Calculated properties

According to MACE-MPA-0 (machine-learned potential), LiSb3O4Br2 (Amm2, no. 38) (+2% biaxial strain in the (100) plane, other dimensions held) has a strain energy per atom of 4.341 meV per atom and an average in-plane stress (tensile positive) of 1.762 GPa.

According to Stillinger-Weber (force field), Zn3SeTe2 (C222, no. 21) (+0.75% biaxial strain in the (001) plane) (remark: doubtful: it relaxed to a cell whose proportions differ from the given one's by over 8%) has a strain energy per atom of 0.631 meV per atom and an average in-plane stress (tensile positive) of 0.540 GPa.

At the MACE-MPA-0+D3(BJ) (machine-learned potential) level, SeO2 (Pmc21) (-0.75% biaxial strain in the (100) plane) shows a strain energy per atom of 0.247 meV per atom and an average in-plane stress (tensile positive) of -0.369 GPa.

According to PET-OMAD-S (machine-learned potential), Y2WMoSi2C (Cm) (+2% uniaxial strain along [001]) has a strain energy per atom of 2.452 meV per atom and a uniaxial stress (+ tensile, − compressive) of 2.179 GPa.

At the PET-OMat-S (machine-learned potential) level, RbTiBr3 (P63/mmc, no. 194) (-2.4% biaxial strain in the (11-20) plane, other dimensions held) shows a strain energy per atom of 4.461 meV per atom and an average in-plane stress (tensile positive) of -0.917 GPa.

At the rVV10 level, C18H4Cl4As4S4 (P-1) (-3% uniaxial strain along [001]) shows a strain energy per atom of 1.181 meV per atom and a uniaxial stress (+ tensile, − compressive) of -0.727 GPa.

At the PBEsol level, PbSnSeTe (Pmm2) (+1.2% biaxial strain in the (001) plane) shows a strain energy per atom of 2.290 meV per atom and an average in-plane stress (tensile positive) of 1.034 GPa.

According to r²SCAN+D3(BJ), Sn3Zr2SSe9 (P3m1, no. 156) (-1.5% uniaxial strain along [11-20]) has a strain energy per atom of 2.062 meV per atom and a uniaxial stress (+ tensile, − compressive) of -1.708 GPa.

According to MACE-MPA-0 (machine-learned potential), MnNi5 (P-62m, no. 189) (-1.5% biaxial strain in the (0001) plane) has a strain energy per atom of 5.988 meV per atom and an average in-plane stress (tensile positive) of -5.971 GPa.

At the PBEsol level, A-type La2O3 (+1% biaxial strain in the (11-20) plane) shows a strain energy per atom of 1.339 meV per atom and an average in-plane stress (tensile positive) of 1.500 GPa.

At the LDA level, Li3SeH (Pm-3m, no. 221) (+0.5% biaxial strain in the (111) plane) shows a strain energy per atom of 0.196 meV per atom and an average in-plane stress (tensile positive) of 0.576 GPa.

According to PET-MAD-S 1.6 (machine-learned potential), LaAlTiO5 (C2/c, no. 15) (+3% biaxial strain in the (001) plane, other dimensions held) has a strain energy per atom of 21.09 meV per atom and an average in-plane stress (tensile positive) of 8.374 GPa.